rhombohedral LaAlO3 (space group R-3c, #167), Al-site Cu by DFT-r2SCAN (remark: this charge state isn't settled) -> distance from the Cu atom to its nearest neighbour, O (charge +2) 1.90 Å, displacement of the Cu atom from the lattice site (charge +2) 0.00 Å, distance from the Cu atom to its nearest neighbour, O (charge +1) 1.88 Å, displacement of the Cu atom from the lattice site (charge +1) 0.00 Å, distance from the Cu atom to its nearest neighbour, O (charge 0) 1.95 Å, displacement of the Cu atom from the lattice site (charge 0) 0.00 Å